Computed values

- MgPSe3, sheet: SCAN+rVV10 calculated largest energy gap near the Fermi level 2.507 eV, calculated HOMO-LUMO energy gap ΔEHL 2.507 eV
- trigonal Mg4SiGeO8 [#156]: SevenNet-0+D3(BJ) (machine-learned potential) heat of formation -2.64 eV/atom